formula; symmetry; case; method; remark; result
Sc6UO12; R-3; -; r2SCAN meta-GGA; doubtful; mh* (harmonic average over directions) 2.190 m_0
Cu2In2Te3S; C2; +2.4% strain applied along the [001] axis; DFT (PBEsol); -; mean atomic volume 27.3 Å³/atom
Ti6CSe2; C2/m; -2.4% (001) biaxial strain; r2SCAN meta-GGA; -; "unit cell dimension a 9.967 Å; b 3.225 Å; c 8.115 Å; density 5.821 g/cm3; mean nearest-neighbour (NN) spacing 2.308 Å; minimum first-shell coordination distance d_min of Ti 2.115 Å"
Cs2NaNF6; Fm-3m; -; r²SCAN+D3(BJ); -; heat of formation -1.71 eV/atom
AlB2-type CrB2; -; -; r2SCAN meta-GGA; -; magnetic moment per atom 0.67 μB/atom
Al8P5Sb3; Amm2; -; DFT-LDA; doubtful; electron band mass 0.33 m_0
Mg2AgO6I; R3; -; DFT (PBEsol); -; "photon energy at which the absorption coefficient reaches 10 μm⁻¹ 3.453 eV; reflectance at 589 nm 12.97 %; index of refraction n for 589 nm light 2.075; k at 589 nm 0.287; index of refraction n for 193 nm light 2.118; k at 193 nm 0.558"
PdAs2O6; P-31m; -; AM05; -; density of electronic states g(E) within roughly 0.2 eV on either side of the Fermi level 0.444 states/eV per atom